We ran DD-PBE0 on oxygen vacancy in amorphous InGaZnO4 (cooling rate 270 K/ps) (electron chemical potential at the CBM, ½O2 as the reservoir) (remark: a learned potential made the glass; not checked against measurements) and found that its σ(E_f) at the most stable site across samples, q = +2 is 0.27 eV and its σ(E_f) at the most stable site across samples, q = 0 is 0.23 eV.